* MnZn2O3 (space group Cc, monoclinic), selenium substituting for oxygen (Se_O) (site 1 of 3), on 1 of 18 sublattice sites: r2SCAN meta-GGA theoretical widest DOS gap near the Fermi level EF 0.356 eV, theoretical energy separation between the highest filled and lowest empty states 0.356 eV
* Pb4Sn2Se3Te3 (space group P1, triclinic), neutral copper in an interstitial position (Cu_i), relative to the pure elements, supercell of 24 atoms: r2SCAN+rVV10 E_f 1.24 eV
* Pt4AuSn(001) slab (space group P21/m, monoclinic), 6.9 Å thick: DFT (PBEsol) mean density of states in a window of roughly ±0.2 eV centred on EF 0.944 states/eV per atom
* La6GeP2Te3 (space group P-1), neutral La vacancy (next to 2 Ge, 1 P and 3 Te), 36-atom cell: SG4 (remark: doubtful: the average over energy may be far from the value at the Fermi level itself, and can even change the other way) mean density of states in a window of roughly ±0.4 eV centred on EF 0.376 states/eV per atom